DFT results

Hf3TiIn in #44, under uniaxial strain of +3% in the [100] direction, other dimensions fixed / MACE-MPA-0 (machine-learned potential) / min. optical phonon freq. at Γ (imag. as negative) 50.13 cm-1
Pd3In in #221, (111) plane strained biaxially by +0.75% / LDA / min. optical phonon freq. at Γ (imag. as negative) 125.3 cm-1
Y3RhZn2 in #123 / MACE-MPA-0 (machine-learned potential) / min. optical phonon freq. at Γ (imag. as negative) 59.20 cm-1
CsAg3Se2 in P-3m1 / PBEsol / min. optical phonon freq. at Γ (imag. as negative) 44.43 cm-1 / mean electronic dielectric constant ε_∞ 5.269 / directionally averaged lattice thermal conductivity κ_L at room temperature 0.639 W m⁻¹ K⁻¹ / κ_lat ⊥ c at room temperature 0.808 W m⁻¹ K⁻¹ / κ_L along the c axis at room temperature 0.301 W m⁻¹ K⁻¹ / isotropic average of the lattice thermal conductivity tensor at room temperature in the absence of isotopic disorder 0.640 W m⁻¹ K⁻¹
Sc2SiTe in R-3m, -1% biaxial strain in the (10-10) plane / HSE06 / min. optical phonon freq. at Γ (imag. as negative) 136.6 cm-1
ordered KCd0.5Zn0.5F3 in #225 / HSE06 / min. optical phonon freq. at Γ (imag. as negative) -67.72 cm-1
HfAgGa2 in #123 / HSE06 / min. optical phonon freq. at Γ (imag. as negative) 86.17 cm-1
Mg5TaO6 in #12 / PBEsol (remark: doubtful: a missing or small moment may come from starting with too little spin, or none) / min. optical phonon freq. at Γ (imag. as negative) 168.5 cm-1
Hf2RuCu in #225, under uniaxial strain of +1.6% in the [110] direction, other dimensions fixed / PBEsol / min. optical phonon freq. at Γ (imag. as negative) 105.3 cm-1
RbK2ScCl6 in R-3 / r2SCAN / min. optical phonon freq. at Γ (imag. as negative) 59.00 cm-1 / mean electronic dielectric constant ε_∞ 2.445 / orientationally averaged refractive index in the long-wavelength limit 1.564 / double refraction (n_e − n_o) 0.016
α-O, external pressure of 3 GPa / BLYP+D3 / min. optical phonon freq. at Γ (imag. as negative) 11.95 cm-1
Li6YLuAs4 in #12, (100) plane strained biaxially by +3% / PET-OMat-S (machine-learned potential) / min. optical phonon freq. at Γ (imag. as negative) 74.13 cm-1
PtS in #84, [110] axis strained uniaxially by -3% / PET-MAD-S 1.6 (machine-learned potential) / min. optical phonon freq. at Γ (imag. as negative) 84.69 cm-1
TaRh in #11 / PBEsol / min. optical phonon freq. at Γ (imag. as negative) 76.01 cm-1 / electron-phonon coupling constant λ 0.524 / mean free path of electrons at room temperature 5.611 nm
Mn5Ga in #65 / PBEsol / min. optical phonon freq. at Γ (imag. as negative) 180.1 cm-1
scheelite-type HfGeO4, under biaxial strain of +2.4% in the (001) plane, other dimensions fixed / PBEsol / min. optical phonon freq. at Γ (imag. as negative) 129.0 cm-1 / mean electronic dielectric constant ε_∞ 4.856 / orientationally averaged refractive index in the long-wavelength limit 2.204 / double refraction (n_e − n_o) -0.083